First-principles data

Crystal & Symmetry & Method & Magnetic moment per atom [μB per atom] \\
\hline
Tl$_2$MnTe$_2$ & Ibam & r2SCAN+rVV10 & 0.00 \\
UHBr$_6$ & P$\bar{1}$ & r2SCAN+rVV10 & 0.00 \\
FePt$_2$Zn & P4/mmm & r²SCAN & 0.93 \\
Na3La2PuS6 & C2/m & r2SCAN+rVV10 & 0.42 \\
SrUMoO$_6$ & C2/c & r2SCAN+U & 0.00 \\
Li3CeY2S6 & C2/m & r²SCAN & 0.08 \\
ZrV6P4 & P-6m2 & r²SCAN & 0.21 \\
LiUGeO$_5$ & C2/c & r2SCAN+U & 0.00 \\
VCrRuSi & F-43m & r²SCAN & 0.25 \\
Ag$_2$Be$_2$F$_7$ & C2/m & r²SCAN & 0.00 \\
WOI3 & P42/mnm & r2SCAN+U+rVV10 & 0.00 \\
Co$_3$Pd & Pm$\bar{3}$m & r²SCAN & 1.52 \\
Co(O$_2$)F$_4$ & P$\bar{1}$ & r2SCAN+U+rVV10 & 0.00 \\
Na$_3$Cr$_3$TaSe$_8$ & R$\bar{3}$m & r²SCAN & 0.67 \\
CsNiI$_3$ & P6$_3$/mmc & r2SCAN+U+rVV10 & 0.00 \\
Fe$_4$Pd$_5$Pt$_4$ & I4/m & r²SCAN & 1.29 \\
Y5Bi & Cmmm & r²SCAN & 0.12 \\
Eu(BF$_4$)Cl & Pmn2$_1$ & r²SCAN & 1.00 \\
ScTi3 & Pmmn & r²SCAN & 0.00 \\
Zr$_3$Al$_2$N & P4$_1$32 & r²SCAN & 0.09 \\
CoIn$_2$Se$_4$ & I$\bar{4}$ & r2SCAN+rVV10 & 0.00 \\
CoNi2InC & P4/mmm & r²SCAN & 0.28 \\
K4Eu2UGe4O16 & P-1 & r²SCAN & 0.44 \\
ScCoNiZn & F$\bar{4}$3m & r²SCAN & 0.00 \\